Calculated properties

At the PBE level, a (10-10) slab of wurtzite zinc telluride (P6_3mc, No. 186) (15.1 Å thin film) shows a mean distance to the nearest neighbour of 2.630 Å, a distance between the film's outermost nuclei of 13.01 Å and a shortest distance between two atoms of 2.546 Å.
According to PBE, the (110) surface of In2TeSe (P4/mmm) (12.2 Å film) has a mean distance to the nearest neighbour of 2.921 Å, a distance between the film's outermost nuclei of 10.09 Å and a shortest distance between two atoms of 2.775 Å.
At the PBE+D3(BJ) level, a nanosheet of GaIn5Te2Se4 (Cm, No. 8) (layer count 1) shows a mean distance to the nearest neighbour of 2.665 Å, a height between the outermost atoms of 5.616 Å, a lattice constant a of 4.085 Å and a lattice constant b of 21.15 Å.
At the PBE level, the (100) surface of ZrGeTe (P4/nmm) (5.8 Å film) shows a mean distance to the nearest neighbour of 2.853 Å, a distance between the film's outermost nuclei of 4.134 Å and a shortest distance between two atoms of 2.712 Å.
At the rev-vdW-DF2 level, a nanosheet of orthorhombic tin selenide (Pnma, No. 62) (2 ML) shows a mean distance to the nearest neighbour of 2.746 Å, a height between the outermost atoms of 8.743 Å and a mean spacing of the layers of 5.816 Å.
According to PBEsol, a (001) slab of Ni2CoSi6 (Immm, No. 71) (17.0 Å thin film) has a mean distance to the nearest neighbour of 2.296 Å, a distance between the film's outermost nuclei of 15.14 Å and a shortest distance between two atoms of 2.246 Å.
According to rev-vdW-DF2, a nanosheet of MoWO6 (Amm2, No. 38) (2 ML) has a mean distance to the nearest neighbour of 1.811 Å, a height between the outermost atoms of 13.64 Å and a mean spacing of the layers of 7.260 Å.
According to PBEsol, a (110) slab of B2 cesium chloride (11.5 Å thin film) has a mean distance to the nearest neighbour of 3.475 Å, a distance between the film's outermost nuclei of 8.556 Å and a shortest distance between two atoms of 3.471 Å.
At the PBE level, the (010) surface of Ni2GeSi (P21/m) (5.1 Å film) shows a mean distance to the nearest neighbour of 2.284 Å, a distance between the film's outermost nuclei of 3.507 Å and a shortest distance between two atoms of 2.255 Å.
According to LDA, a (001) slab of rock-salt sodium fluoride (Fm-3m, No. 225) (4.5 Å thin film) has a mean distance to the nearest neighbour of 2.243 Å, a distance between the film's outermost nuclei of 2.261 Å and a shortest distance between two atoms of 2.243 Å.
At the PBE level, a (10-10) slab of CsNiCl3-type cesium cadmium bromide (20.5 Å thin film) shows a mean distance to the nearest neighbour of 3.020 Å, a distance between the film's outermost nuclei of 18.19 Å and a shortest distance between two atoms of 2.785 Å.
At the r²SCAN level, a (010) slab of Sn2Ni3Ag2 (Cm, No. 8) (10.0 Å thin film) shows a mean distance to the nearest neighbour of 2.509 Å, a distance between the film's outermost nuclei of 8.390 Å and a shortest distance between two atoms of 2.386 Å.
According to PBEsol, a (110) slab of MgO (magnesium oxide) (11.9 Å thin film) has a mean distance to the nearest neighbour of 2.052 Å, a distance between the film's outermost nuclei of 10.34 Å and a shortest distance between two atoms of 2.006 Å.
At the PBEsol level, the (111) surface of Rh (Fm-3m) (10.9 Å film) shows a mean distance to the nearest neighbour of 2.647 Å, a distance between the film's outermost nuclei of 8.648 Å and a shortest distance between two atoms of 2.641 Å.
At the PBEsol level, the (010) surface of W3Mo2 (Fmmm) (8.9 Å film) shows a mean distance to the nearest neighbour of 2.664 Å, a distance between the film's outermost nuclei of 6.564 Å and a shortest distance between two atoms of 2.653 Å.
At the PBEsol level, a nanosheet of WMo3Se8 shows a mean distance to the nearest neighbour of 2.515 Å, a height between the outermost atoms of 3.333 Å, a lattice constant a of 6.533 Å, a mean distance from Mo to its 6 nearest neighbours of 2.516 Å and a mean distance from W to its 6 nearest neighbours of 2.519 Å.